Computed values

bare (111)-oriented copper surface, N atom (bonded to 3 H, and to Cu of the surface) of intact adsorbed NH3, adsorbed at a surface density of 1.14 × 10¹⁴ per cm² | r²SCAN ΔSCF on r²SCAN+rVV10 geometries | nitrogen 1s electron binding energy below the Fermi level after calibration against a single experimental peak: 400.03 eV
aqueous SiF3-OSi(NH2)3, before any attack on the bond shown by the dash | B3LYP-D4/C-PCM | Si–O distance to the leaving group: 1.574 Å
atomic Cl adlayer on Si-terminated NiSi2(111), slab area 1.15 × 10⁻¹⁴ cm² per cell | rev-vdW-DF2 (remark: the surface itself rearranges; may be far too high, as forms that rebuild the surface were set aside) | Φ at 12.2 adsorbates per nm²: 5.50 eV | mean Bader partial charge summed over each adsorbate, at 12.2 adsorbates per square nanometer: -0.66 e | Φ at 13.0 adsorbates per nm²: 5.49 eV | mean Bader partial charge summed over each adsorbate, at 13.0 adsorbates per square nanometer: -0.66 e
a-Si3N4 with an areal density of 4.3 per nm² for NH2 and 4.3 per nm² for NH, RuO4 adsorbed on a full inhibitor layer of octylphosphonic acid (bound by OctPO3H2 + NH2* → PC8H18O3* + NH3; 4.3 per nm²), less one molecule per cell,, 1.16 nm² periodic slab, gas held at 10 Pa | transition-state theory on HSE06-D3(BJ)//r²SCAN+rVV10 (remark: not checked against measurements; one patch of a glass that a learned potential made; the reference layer relaxed to a lower form; the slab has a lower form; with estimated vibrations) | log10 θeq of the intact molecule at 250 °C, neglecting reactions: -8.7
one Cr atom on a free-standing trigonal-prismatic (1H) TaS2 monolayer missing one S atom from its upper face, adsorption minimum, atom coming from beneath the sheet | rev-vdW-DF2 | Cr Bader charge: 0.85 e | Hirshfeld atomic spin moment, Cr: 2.89 μ_B | total spin magnetic moment: 3.6 μ_B | shortest Cr–S distance d_min: 2.22 Å | shortest Cr–Ta distance d_min: 2.83 Å
Cl on O's site in amorphous Ga-Zn oxide (Ga:Zn = 2:1), at an O site originally bonded to Ga at 1.84 Å, Ga at 1.86 Å, Ga at 1.87 Å | HSE06 (relaxed in HSE06) (remark: a learned potential made the glass; not checked against measurements; one site in one model) | energy change on filling the oxygen vacancy from ½Cl2 (charge 0 before and +1 after, Fermi level at the conduction band edge, negative if favourable): -0.62 eV | energy change on filling the oxygen vacancy from ½Cl2 (charge +2 before and +1 after, Fermi level at the conduction band edge, negative if favourable): -2.49 eV
Cu_3 on θ-TaN(0001) terminated by 1 ML NH at the next N sites, unreacted with the surface | DFT-PBEsol (remark: the same calculation in r2SCAN+rVV10 missed its lab check; a lower flat form between the capping groups may have been missed; an idealized termination) | energy of the heaped or upright form less the flat-lying form: -2.17 eV
α-cristobalite SiO2(101) with 4.9 single silanols per nm², C atom (in C8H11O2Si; bonded to 3 H and O; one of 2 alike) of the adsorbed product of the step O-H* + SiPh(OMe)3 → O-SiPh(OMe)2* + MeOH, coverage 0.61 per nm² | PBEsol ΔSCF on r²SCAN+rVV10 geometries (remark: its lab check passed, but had no case like this; the product may have lower forms) | C 1s core ionization energy (relative to the vacuum level of the surface with no adsorbate, calibrated using one experimental peak): 292.10 eV
gaseous GeCl4(py), name: tetrachloro(pyridine)germanium | ωB97M-V//ωB97X-D3(BJ) (remark: DFT may falsely share the charge between the ion's pieces) | energy of the optimised cation (weakly bound fragments) relative to the cation at the neutral geometry: -1.28 eV
reaction between adsorbed Si2H6 and one fluorine adatom yielding surface-bound SiH3SiH2 and HF on the Si-terminated (011) face of IrSi (axes chosen so that b < a < c) | harmonic transition-state theory on optB88-vdW//rev-vdW-DF2 (remark: the same calculation in rev-vdW-DF2 missed its lab check on barriers; the path may rise further; only an estimate, as no saddle converged) | log10 of the site-normalized forward rate constant in s⁻¹ at unit coverages, 200 °C: 8.6 | log10 of the site-normalized forward rate constant in s⁻¹ at unit coverages, 300 °C: 9.2 | log10 of the site-normalized forward rate constant in s⁻¹ at unit coverages, 400 °C: 9.6
third transition state in the aqueous cleavage of the Si-O bond of Si(OSiH3)2(OH)-OSiH3 (a cluster model of SiO2) by water (helped by F⁻), 3 further explicit waters, etchant at 1 mol/L, associative path; at this point: H transfer | ωB97M-V/SMD//B3LYP-D4 | Si(central)–O(leaving) Wiberg index: 0.42 | IAO-derived charge of the silicon center: 1.86 e | leaving O atom charge (IAO): -0.90 e
the gas-phase reaction SiF2 → SiF + F | a collision-limit estimate on ωB97M(2)//PBE0-D3(BJ) (remark: not checked against measurements) | maximum possible log10 k∞ at 200 °C, k∞ in s⁻¹: -54.2 | maximum possible log10 k∞ at 300 °C, k∞ in s⁻¹: -41.9 | maximum possible log10 k∞ at 400 °C, k∞ in s⁻¹: -33.2
(2×1)-reconstructed Si(100) surface with each dimer atom capped by one H, C atom (in C6H18N3Sn; bonded to 3 H and N; one of 6 alike) of reacted Sn(NMe2)4 (split into C6H18N3Sn (on Si) and C2H6N (on Si)), adsorbed at a surface density of 0.85 × 10¹⁴ per cm² | HSE06 ΔSCF on r²SCAN+rVV10 geometries (remark: not checked against measurements; other products may be lower) | XPS chemical shift of C 1s relative to carbon bonded to 3 H and N in gaseous tetrakis(dimethylamino)tin: -0.94 eV
amorphous 4:2:3 indium-gallium-zinc oxide, O atom (bonded to 1 In and 3 Zn; 2.94 Å from the defect) at interstitial H (charge -1; as a hydroxyl; nearest metals Zn at 2.3 Å, Zn at 2.5 Å, Zn at 2.7 Å, In at 2.7 Å and In at 2.8 Å) | DFT-r2SCAN (remark: not checked against measurements; a learned potential made the glass; it may ionize in a larger cell; metals trap two of the electrons, and in HSE06 such forms are almost never as stable as charge +1; without the cell's charged background, about 0.2 eV higher per unit of positive charge; with the core hole its sign may differ) | initial-state O 1s core-level binding energy shift relative to the O average in the defect-free film: 0.32 eV | O 1s binding energy shift in the initial-state approximation, relative to the same atom without the defect: 0.09 eV
Si dangling bond (backed by two Si and one O) with P in place of the Si near the interface of Al2O3 on Si(001), 0.6 Å deep in Si, interface 2, bottom Si(001)/Al2O3 interface | DFT-r2SCAN (remark: one site in one model; shallow levels aren't counted) | stable charge state at the Si VBM: -1 e | stable charge state at the Si CBM: -2 e
otherwise H-passivated 4H-SiC(000-1), reaction SiHCl(g) → SiHCl* (addition to dangling bonds; one Si atom bonds to the bare site) at a bare C atom, C-H at a neighbouring site, 0.98 nm² periodic surface cell | ωB97M-V//r²SCAN+rVV10 (remark: not checked against measurements) | reaction energy relative to the separated reactants: -3.00 eV
amorphous InGaZnO4 of low density (5.24 g/cm³), O atom (bonded to 1 Ga and 2 Zn; 2.95 Å from the defect) at an O vacancy (charge +2; the missing O was bonded to 1 In, 1 Ga and 1 Zn; nearest metals Zn at 2.2 Å, Ga at 3.0 Å, Zn at 3.4 Å, In at 3.4 Å and Zn at 3.4 Å) | DFT-r2SCAN (remark: such values missed their lab check; a learned potential made the glass; the structure isn't a minimum in HSE06; includes a lasting rearrangement of the glass) | NQCC C_Q for ¹⁷O: 5.29 MHz | EFG asymmetry parameter η: 0.28
electron-impact dissociative attachment of RuFCl3 gas forming RuFCl2 and Cl⁻ | PBE0-D3(BJ)//ωB97X-D3(BJ) (remark: not checked against measurements; a ground state's spin is unsure) | thermochemical threshold at 0 K: -1.22 eV
bare (0001)-oriented ruthenium surface, Cl atom (bonded to H, and to Ru of the surface) of intact adsorbed HCl, adsorbed at a surface density of 0.99 × 10¹⁴ per cm² | r²SCAN+rVV10 (remark: at best metastable, as a reacted form is lower) | Cl–H bond length: 1.30 Å | interatomic distance of the Cl-Ru bond (adsorbate to substrate): 2.57 Å | height above the topmost non-hydrogen atom of the adsorbate-free surface: 2.6 Å
COOH(a) → CO2(a) + H(a) on the Al-terminated (110) face of Al3Ti | rev-vdW-DF2 (remark: this method missed its lab check; further bonds break past the saddle) | reaction barrier measured from the adsorbed reactant: 0.61 eV
monoclinic HfO2, Tc atom occupying a Hf lattice site, total magnetic moment 0 μB for q = -3 and 1 μB for q = -4, metastable configuration at q = -3 | DFT-r2SCAN (remark: one charge is never the lowest (negative U); a lower electronic state was found; the host also self-traps holes; such values missed their lab check) | emission bandwidth at 0 K for hole capture by a center of charge -4: 0.46 eV
Si2ON2 (Cmc21), Be on Si's site | DFT-r2SCAN | Q_Bader(Be), q = 0: 1.75 e | Q_Bader(Be), q = -2: 1.75 e
a 2-atom Ru cluster on monolayer h-BN, unreacted with the surface | r²SCAN+rVV10 (remark: this method missed its lab check) | energy of the heaped or upright form less the flat-lying form: 0.16 eV
the reaction CoCl* → Co* + Cl* on Si-terminated CoSi2(111) precovered with 2.7 Co per nm², 1.12 nm² cell | optB88-vdW//rev-vdW-DF2 (remark: the same calculation in rev-vdW-DF2 missed its lab check on clean surfaces' barriers; the program warned about an electronic state) | reaction barrier measured from the adsorbed reactant: 0.10 eV | transition-state energy relative to the separately adsorbed products: 0.07 eV | ΔETS relative to the clean surface (gas-phase reference for both): -0.25 eV